First-principles data

amorphous In-Ga-Zn oxide (In:Ga:Zn = 5:1:3), nearest metal to an H on metal at an O vacancy holding one H (charge +1) by HSE06 ΔSCF on r2SCAN geometries (remark: not checked against measurements; a learned potential made the glass; without the cell's charged background, about 0.2 eV higher per unit of positive charge) => core-level Ga 2p binding-energy shift (relative to its element's mean in the defect-free film, mean over 4 sites where that is Ga) 0.47 eV, core-level Ga 2p binding-energy shift (relative to its element's mean in the defect-free film, lowest of 4 sites where that is Ga) 0.21 eV, core-level Ga 2p binding-energy shift (relative to its element's mean in the defect-free film, highest of 4 sites where that is Ga) 0.76 eV
Ga8Cu3Lu3 in Immm, relaxed using the r2SCAN functional, a the shortest axis and c the longest by LAK + Boltzmann transport with a constant mean free path (remark: the same calculation in r2SCAN missed its lab check; the mean Hall coefficient's sign depends on the scattering that is assumed) => ordinary weak-field Hall coefficient at 295 K (negative if electron-like) (field along a) -2.08 ×10⁻¹⁰ m³/C, ordinary weak-field Hall coefficient at 295 K (negative if electron-like) (field along b) -3.61 ×10⁻¹⁰ m³/C, ordinary weak-field Hall coefficient at 295 K (negative if electron-like) (field along c) 2.27 ×10⁻¹⁰ m³/C, ordinary weak-field Hall coefficient at 295 K (negative if electron-like) (averaged over directions) -1.14 ×10⁻¹⁰ m³/C
Si2N2O (disilicon dinitride oxide) in Cmc21, oxygen–silicon divacancy (V_{O}–V_{Si}), charge 0, spin 1, about C1 symmetry, nucleus: Si with 1 O at 1.63 Å and 3 N at 1.69 to 1.74 Å, 1.69 Å from the atom with the most spin, the lower in isotropic coupling's size of 2 such by HSE06 (remark: the ground state is unsure; the isotropic part lacks core polarization) => principal ²⁹Si hyperfine value (smallest in size) 12.9 MHz, principal ²⁹Si hyperfine value (middle in size) 16.7 MHz, principal ²⁹Si hyperfine value (largest in size) 16.8 MHz
amorphous 10:1:1 indium-gallium-zinc oxide, O atom (bonded to 4 In; 2.93 Å from the defect) at an O vacancy holding one H (charge +1; as H on metal; the missing O was bonded to 3 In; nearest metals In at 1.9 Å, In at 2.2 Å, In at 2.8 Å, In at 3.3 Å and In at 3.6 Å) by r²SCAN (remark: such values missed their lab check; a learned potential made the glass) => quadrupole coupling C_Q of ¹⁷O 3.23 MHz, field-gradient asymmetry η 0.26
gas-phase reaction Si(CH3)2(N(CH3)2)2 + Si(OH)(OSiH3)3 → Si(CH3)2(N(CH3)2)(OSi(OSiH3)3) + HN(CH3)2, second reactant: a molecular model of a lone silanol; surface modeled: silica by ωB97M-V//ωB97X-D3(BJ) (remark: not checked against measurements; part of the path wasn't followed, so the barrier may be higher) => activation enthalpy at 298 K (from separated reactants, singlet path) 14.8 kJ/mol
α-quartz SiO2(0001) with a surface F density of 9.7 nm⁻², etch step (*O)2SiF2 + H2O(g) → (*O)SiF2(OH) + *OH (H2O breaking the Si-O back bond), 1.44 nm² surface cell by r2SCAN+rVV10 (remark: charges from the smooth valence density) => Bader charge of the reacting Si atom at the transition state 3.27 e, Bader charge of the reacting H atom at the transition state 0.67 e
gas-phase reaction TiCl3(OEt) → TiCl2(OEt) + Cl by ωB97M(2)//PBE0-D3(BJ) => bond dissociation enthalpy at 298 K 392.7 kJ/mol
one fluorine atom incorporated on the ruthenium sublattice of RuAl at 1.3 Å below the aluminum-terminated (100) face, optimized geometry has F off its nominal site by r2SCAN+rVV10 on rescaled rev-vdW-DF2 geometries (remark: the same calculation in rev-vdW-DF2 missed its lab check on pure metals; metastable, as the impurity lies over 1 eV lower away from the site) => substitution energy (F taken from gaseous HF minus ½ H2, Ru returned to solid Ru) 2.52 eV, segregation energy (from the like site 4.3 Å deep, negative if this site is favored) 0.24 eV
CH3N(C)CH2CNCH* dissociation to CH3N(C)CH2CNC* + H* at the (111) surface of nickel by rev-vdW-DF2 (remark: this method missed its lab check) => activation barrier from the adsorbed reactant 0.49 eV
first TS on the Si–O cleavage pathway for F⁻ attack on the SiO2 model cluster Si(OSiH3)(OH)2-OSiH3 in aqueous solution, 3 further explicit waters, etchant at 1 mol/L, associative path; at this point: Si-F forms by B3LYP-D4/C-PCM => Si-O distance (bond to the leaving group) 1.650 Å, magnitude of the imaginary frequency 136 cm-1, Si-F distance (forming bond) 2.177 Å, angle between the forming bond and the bond to the leaving group 82 degrees
single Cr atom on freestanding 1H-WSe2 monolayer with two adjacent Se column vacancies (four Se atoms missing) by rev-vdW-DF2 on r2SCAN+rVV10 geometries (remark: not checked against measurements; assumes that the spin changes freely; leaving the opening costs more) => barrier to pass through the sheet from where it lands 0.66 eV
a-Al2O3, one N2 molecule, at the bottleneck of one simulation cell, centered 0.73 Å from the nearest atom of the unperturbed glass, shortest guest–host contact N···O 1.95 Å by r2SCAN+rVV10 (remark: a learned potential made the glass; bonds of the glass change; for the intact gas, which may also react with the glass; the gas is partly an ion, which semilocal DFT favours; one of the path's saddles is unconfirmed, so the barrier may be too low; a lower path may be missing) => length of the hop over the barrier 0.9 Å, largest net move of an atom of the glass in the hop over the barrier 1.0 Å, barrier of that single hop from its shallower side (at coarser settings) 0.04 eV, barrier of that single hop from its deeper side (at coarser settings) 0.99 eV
single Ru adatom on a pseudomorphic two-layer Pd film on Ru(0001) by r2SCAN+rVV10 (remark: not checked against measurements; the added element's arrangement is assumed) => hopping diffusion barrier in the easiest direction 0.085 eV
the reaction cyclo[CCCHCHCCHCHCH]* → CCHCHCHCCHCHC* on Rh(111) by optB88-vdW//rev-vdW-DF2 (remark: the same calculation in rev-vdW-DF2 missed its lab check) => activation barrier from the adsorbed reactant 1.02 eV
GeO2 (germania) in P42/mnm, shear displacement by [100] across the (001) plane, d = 1.44 Å between the atomic planes on either side of the cut by HSE06 on r2SCAN geometries (remark: not checked against measurements) => unstable stacking fault energy (relaxed only along the normal) 5364 mJ/m²
Si substituting for Te in free-standing monolayer 2H-MoTe2 by HSE06 (remark: not checked against measurements) => formation energy when neutral (from diamond-structure Si and solid Te) 1.57 eV
amorphous SiO2 with one OH group to six Si (modelled as Si36O75H6), reaction Si-OH + NH3 → Si-NH2 + H2O of one molecule with one Si-OH bond, at one 1.61 Å bond picked for a low transition state, with the attacked Si bonded to 4 O, and the leaving O to 1 H and 1 Si at an angle of 125° to the bond by r2SCAN+rVV10 (remark: not checked against measurements; the glass is a bond-switching model; other bonds change too) => energy of the molecule beside the bond before it reacts (relative to the free gas and the empty glass) -0.32 eV
monoclinic gallium(III) oxide, substitutional chlorine impurity at the oxygen site (Cl_{O}), O site, CN = 3, incl. 2 Ga_oct, q = +1, N_def = 1×10^20 cm^-3, free-carrier scattering omitted by PBEsol (partly with r2SCAN force constants) + T-matrix and Boltzmann transport (remark: the same calculation in r2SCAN missed its lab check on dopants that give free carriers) => mean phonon-defect scattering rate from the mass change alone (1.5 THz) 0.035 ns⁻¹, mean phonon-defect scattering rate from the mass change alone (2 THz) 0.14 ns⁻¹, mean phonon-defect scattering rate from the mass change alone (3 THz) 0.58 ns⁻¹, mean phonon-defect scattering rate from the mass change alone (4 THz) 6.8 ns⁻¹, mean phonon-defect scattering rate from the mass change alone (6 THz) 17 ns⁻¹
bare AlN (10-10) substrate, O atom (bonded to H and O, and to Al of the surface) of intact adsorbed H2O2, adsorbed at a surface density of 1.08 × 10¹⁴ per cm² by r2SCAN ΔSCF on r2SCAN+rVV10 geometries (remark: not checked against measurements; at best metastable, as a reacted form is lower) => initial-state part of the O 1s shift (relative to O bonded to H and O in gaseous H2O2) 1.66 eV
isolated system of one neutral copper atom and one neutral germanium atom, lowest electronic state found, relative to the separated-atom limit by scalar-relativistic Hartree-Fock (remark: not checked against measurements) => interaction energy (0.6 Å apart) 807.9 eV, interaction energy (0.7 Å apart) 467.5 eV, interaction energy (0.8 Å apart) 278.6 eV, interaction energy (0.9 Å apart) 167.8 eV, interaction energy (1 Å apart) 98.81 eV, interaction energy (1.1 Å apart) 59.36 eV
clean Cu(111), reaction SiH3(nBu) → C4H11Si* + H* (by C-H scission; SiH3(nBu) = butylsilane), 0.88 nm² surface unit cell, gas-phase pressure of 10 Pa by transition-state theory on r2SCAN+rVV10 (remark: this method missed its lab check on sticking probabilities; assumes that the H is carried off; with estimated vibrations) => log10 of the net rate per site in s⁻¹, ignoring competing reactions (150 °C) -2.3, log10 of the net rate per site in s⁻¹, ignoring competing reactions (250 °C) -2.1, log10 of the net rate per site in s⁻¹, ignoring competing reactions (350 °C) -1.9, log10 of the net rate per site in s⁻¹, ignoring competing reactions (450 °C) -1.7
diamond cubic Si in Fd-3m, B on Si's site next to Zn on Si's site, net spin 1 μB at charge 0 and 0 μB at charge -1 by HISS (remark: the spin is unsure; such values missed their lab check) => emission width at 0 K (electron capture at charge 0) 0.18 eV, emission width at 0 K (hole capture at charge -1) 0.13 eV
InGaZnO4 (IGZO) in P2/m, substitutional manganese impurity at the gallium site (Mn_{Ga}), Ga and Zn ordered in rows, charge 0, spin 2, about Cs symmetry, nucleus: In with 6 O at 2.14 to 2.25 Å, 3.63 Å from the atom with the most spin, mean of 2 alike by HSE06 (remark: the isotropic part lacks core polarization) => isotropic ¹¹⁵In hyperfine coupling a 9.49 MHz, axial ¹¹⁵In hyperfine coupling b (A∥ = a + 2b) 0.73 MHz
hydrogenated amorphous silicon nitride (SiN:H) with 20% H (modelled as Si44N62H26), one CH4 molecule, at one cell's lowest site, centred 1.91 Å from the nearest atom of the undisturbed glass, closest contact H to H 1.91 Å by r2SCAN on r2SCAN+rVV10 geometries (remark: not checked against measurements; the glass is a bond-switching model) => solution energy (from the free gas, negative if bound) 0.81 eV